Calculated properties

Sc2HfInC (P4/mmm) by SCAN+rVV10 → volume 18.1 Å³/atom